{"formula": "a-InGaZnO₄ cooled at a rate of 270 × 10¹² K/s", "case": "Zn atom (bonded to 5 O; to 4 O without the defect; 2.71 Å from the defect) at interstitial H (charge +1; as a hydroxyl; nearest metals Zn at 2.6 Å, Ga at 2.7 Å, In at 2.7 Å, Zn at 2.7 Å and Zn at 2.8 Å)", "xc": "HSE06 on r2SCAN geometries", "remark": "such values missed their lab check; a learned potential made the glass", "quadrupole coupling C_Q of ⁶⁷Zn [MHz]": 23.0}
{"formula": "amorphous oxide with a metal composition of In:Ga:Zn = 1:1:4", "case": "Zn atom (bonded to 5 O; to 4 O without the defect; 2.65 Å from the defect) at interstitial H (charge -1; as a hydroxyl; nearest metals Zn at 2.5 Å, Zn at 2.6 Å, In at 2.7 Å, In at 2.8 Å and Zn at 2.9 Å)", "xc": "LAK on r2SCAN geometries", "remark": "such values missed their lab check; a learned potential made the glass; it may ionize in a larger cell; metals trap two of the electrons, and in HSE06 such forms are almost never as stable as charge +1", "quadrupole coupling C_Q of ⁶⁷Zn [MHz]": -22.6}